Simulation summary

When inverse spinel nickel ferrite (space group No. 74) is calculated with r2SCAN+U shifted to the HSE06 gap, the direct-transition absorption onset at α = 1 × 10⁴ cm⁻¹ is 3.15 eV, the theoretical offset of the absorption onset above the band gap is 0.56 eV, the direct-transition absorption onset at α = 10 × 10⁴ cm⁻¹ is 3.54 eV, the absorption coefficient at 589 nm from direct transitions is 0.00 per μm and the photovoltaic efficiency limit of a 0.5 μm film from direct optical transitions is 2.5 %.
When triclinic PbZnSn2Cl8 (space group No. 2) is calculated with r2SCAN+rVV10 shifted to the HSE06 gap, the direct-transition absorption onset at α = 1 × 10⁴ cm⁻¹ is 3.93 eV, the theoretical offset of the absorption onset above the band gap is 0.10 eV, the direct-transition absorption onset at α = 10 × 10⁴ cm⁻¹ is 4.15 eV, the absorption coefficient at 589 nm from direct transitions is 0.00 per μm and the photovoltaic efficiency limit of a 0.5 μm film from direct optical transitions is 0.1 %.
We ran r2SCAN+rVV10 shifted to the HSE06 gap on triclinic Li2C6H4O8S2·2H2O (space group No. 2) and found that its direct-transition absorption onset at α = 1 × 10⁴ cm⁻¹ is 4.18 eV, its theoretical offset of the absorption onset above the band gap is 0.00 eV, its direct-transition absorption onset at α = 10 × 10⁴ cm⁻¹ is 4.21 eV, its absorption coefficient at 589 nm from direct transitions is 0.00 per μm and its photovoltaic efficiency limit of a 0.5 μm film from direct optical transitions is 0.0 %.
When orthorhombic MnSc2UO8 (space group No. 65) is calculated with r2SCAN+U shifted to the HSE06 gap, the direct-transition absorption onset at α = 1 × 10⁴ cm⁻¹ is 3.26 eV, the theoretical offset of the absorption onset above the band gap is 0.47 eV, the direct-transition absorption onset at α = 10 × 10⁴ cm⁻¹ is 3.78 eV, the absorption coefficient at 589 nm from direct transitions is 0.00 per μm and the photovoltaic efficiency limit of a 0.5 μm film from direct optical transitions is 2.1 %.
We ran r2SCAN+rVV10 shifted to the HSE06 gap on triclinic C23H27BrO4 (space group No. 1) and found that its direct-transition absorption onset at α = 1 × 10⁴ cm⁻¹ is 3.76 eV, its theoretical offset of the absorption onset above the band gap is 0.01 eV, its direct-transition absorption onset at α = 10 × 10⁴ cm⁻¹ is 4.83 eV, its absorption coefficient at 589 nm from direct transitions is 0.00 per μm and its photovoltaic efficiency limit of a 0.5 μm film from direct optical transitions is 0.3 %.
We ran r2SCAN+rVV10 shifted to the HSE06 gap on monoclinic C8H8N2Se (space group No. 14) and found that its direct-transition absorption onset at α = 1 × 10⁴ cm⁻¹ is 3.91 eV, its theoretical offset of the absorption onset above the band gap is 0.03 eV, its direct-transition absorption onset at α = 10 × 10⁴ cm⁻¹ is 3.97 eV, its absorption coefficient at 589 nm from direct transitions is 0.00 per μm and its photovoltaic efficiency limit of a 0.5 μm film from direct optical transitions is 0.1 %.
We ran r2SCAN+rVV10 shifted to the HSE06 gap on monoclinic C12H14N2O (space group No. 4) and found that its direct-transition absorption onset at α = 1 × 10⁴ cm⁻¹ is 5.27 eV, its theoretical offset of the absorption onset above the band gap is 0.09 eV, its direct-transition absorption onset at α = 10 × 10⁴ cm⁻¹ is 5.46 eV, its absorption coefficient at 589 nm from direct transitions is 0.00 per μm and its photovoltaic efficiency limit of a 0.5 μm film from direct optical transitions is 0.0 %.
When LiSrPuBr6 (space group P-31c) is calculated with r2SCAN+rVV10 shifted to the HSE06 gap, the direct-transition absorption onset at α = 1 × 10⁴ cm⁻¹ is 5.20 eV, the theoretical offset of the absorption onset above the band gap is 1.77 eV, the direct-transition absorption onset at α = 10 × 10⁴ cm⁻¹ is 5.90 eV, the absorption coefficient at 589 nm from direct transitions is 0.00 per μm and the photovoltaic efficiency limit of a 0.5 μm film from direct optical transitions is 0.2 %.
When trigonal HgScNpO6 (space group No. 149) is calculated with r2SCAN shifted to the HSE06 gap, the direct-transition absorption onset at α = 1 × 10⁴ cm⁻¹ is 2.83 eV, the theoretical offset of the absorption onset above the band gap is 0.22 eV, the direct-transition absorption onset at α = 10 × 10⁴ cm⁻¹ is 3.73 eV, the absorption coefficient at 589 nm from direct transitions is 0.00 per μm and the photovoltaic efficiency limit of a 0.5 μm film from direct optical transitions is 5.8 %.
We ran r2SCAN shifted to the HSE06 gap on triclinic Ga(SO4)F (space group No. 2) and found that its direct-transition absorption onset at α = 1 × 10⁴ cm⁻¹ is 7.34 eV, its theoretical offset of the absorption onset above the band gap is 0.78 eV, its direct-transition absorption onset at α = 10 × 10⁴ cm⁻¹ is 8.19 eV, its absorption coefficient at 589 nm from direct transitions is 0.00 per μm and its photovoltaic efficiency limit of a 0.5 μm film from direct optical transitions is 0.0 %.
We ran r2SCAN+U shifted to the HSE06 gap on trigonal Na2BaCoV2O8 (space group No. 147) and found that its direct-transition absorption onset at α = 1 × 10⁴ cm⁻¹ is 4.01 eV, its theoretical offset of the absorption onset above the band gap is 0.34 eV, its direct-transition absorption onset at α = 10 × 10⁴ cm⁻¹ is 4.35 eV, its absorption coefficient at 589 nm from direct transitions is 0.00 per μm and its photovoltaic efficiency limit of a 0.5 μm film from direct optical transitions is 0.0 %.
When triclinic C20H16Br2CuN8O8 (space group No. 2) is calculated with r2SCAN+rVV10 shifted to the HSE06 gap, the direct-transition absorption onset at α = 1 × 10⁴ cm⁻¹ is 3.71 eV, the theoretical offset of the absorption onset above the band gap is 0.75 eV, the direct-transition absorption onset at α = 10 × 10⁴ cm⁻¹ is 4.53 eV, the absorption coefficient at 589 nm from direct transitions is 0.00 per μm and the photovoltaic efficiency limit of a 0.5 μm film from direct optical transitions is 0.5 %.
We ran r2SCAN+rVV10 shifted to the HSE06 gap on monoclinic KCeI4 (space group No. 12) and found that its direct-transition absorption onset at α = 1 × 10⁴ cm⁻¹ is 4.77 eV, its theoretical offset of the absorption onset above the band gap is 1.37 eV, its direct-transition absorption onset at α = 10 × 10⁴ cm⁻¹ is 5.70 eV, its absorption coefficient at 589 nm from direct transitions is 0.00 per μm and its photovoltaic efficiency limit of a 0.5 μm film from direct optical transitions is 0.0 %.
We ran r2SCAN+U shifted to the HSE06 gap on triclinic CoCm2(SO4)2(TeO3)2 (space group No. 2) and found that its direct-transition absorption onset at α = 1 × 10⁴ cm⁻¹ is 5.11 eV, its theoretical offset of the absorption onset above the band gap is 0.44 eV, its direct-transition absorption onset at α = 10 × 10⁴ cm⁻¹ is 5.70 eV, its absorption coefficient at 589 nm from direct transitions is 0.00 per μm and its photovoltaic efficiency limit of a 0.5 μm film from direct optical transitions is 0.0 %.
When orthorhombic C18H10FeN6Ni (space group No. 58) is calculated with r2SCAN+rVV10 shifted to the HSE06 gap, the direct-transition absorption onset at α = 1 × 10⁴ cm⁻¹ is 3.38 eV, the theoretical offset of the absorption onset above the band gap is 0.09 eV, the direct-transition absorption onset at α = 10 × 10⁴ cm⁻¹ is 3.66 eV, the absorption coefficient at 589 nm from direct transitions is 0.00 per μm and the photovoltaic efficiency limit of a 0.5 μm film from direct optical transitions is 1.7 %.
We ran r2SCAN+rVV10 shifted to the HSE06 gap on tetragonal Rb2NaInBr6 (space group No. 87) and found that its direct-transition absorption onset at α = 1 × 10⁴ cm⁻¹ is 3.72 eV, its theoretical offset of the absorption onset above the band gap is 0.21 eV, its direct-transition absorption onset at α = 10 × 10⁴ cm⁻¹ is 4.26 eV, its absorption coefficient at 589 nm from direct transitions is 0.00 per μm and its photovoltaic efficiency limit of a 0.5 μm film from direct optical transitions is 0.5 %.